Computed values

Task: estimate the HSE12 result for OsRuAl₄ (P2₁/c) (2 + 2 superlattice) (remark: doubtful: differences from other cells or methods may come from unequal k-meshes, smearings or other settings).
Answer: density of states within about 0.4 eV of the Fermi level 0.239 states/eV per atom